Computed values

Q: What does HSE06 give for the (11-20) face of RbScHgBr6 in P312, no. 149 (10.6 Å slab)?
A: The mean distance to the nearest neighbour is 2.658 Å, the distance between the film's outermost nuclei is 10.64 Å and the shortest distance between two atoms is 2.441 Å.